According to LC-ωPBE-D3(BJ)/SMD//B3LYP-D4, the aqueous reaction H3PO4 + H6O5Si3 (SMILES O[Si]1(O)O[SiH2]O[SiH2]O1) → Si(OH)2(OP(O)(OH)2)(OSiH2OSiH2OH) (undissociated molecules at 1 mol/L in pure water, no explicit solvent) (remark: checked against only a few measurements) has a Gibbs energy of reaction at 25 °C of 11.2 kJ/mol.

According to PBE0-D3(BJ)/SMD//B3LYP-D4, the aqueous reaction H2O + Ge(OH)3(NHGeH3) → GeH3(NH2) + Ge(OH)4 (undissociated molecules at 1 mol/L in pure water, no explicit solvent) (remark: checked against only a few measurements) has a Gibbs energy of reaction at 25 °C of -13.8 kJ/mol.